Simulation summary

crystal, case, method, remark, reacting C-N distance at the transition state (shorter of two) [Å], reacting C-N distance at the transition state (longer of two) [Å], reacting Hf-N distance at the transition state (shorter of two) [Å], reacting Hf-N distance at the transition state (longer of two) [Å]
a-Si₃N₄ with 4.3 NH₂/nm² and 4.3 NH/nm², "reaction N-[C4H8O]* + Hf(NEtMe)4 → N-Hf(NEtMe)3* + [C4H8O]NEtMe* (Hf(NEtMe)4 = tetrakis(ethylmethylamido)hafnium) at a full inhibitor layer of butanal (bound by butanal → C4H8O*; 0.9 per nm²), 1.16 nm² periodic slab model", r2SCAN+rVV10, an unconfirmed saddle; one patch of a glass that a learned potential made; the slab has a lower form, 2.77, 3.22, 2.13, 2.26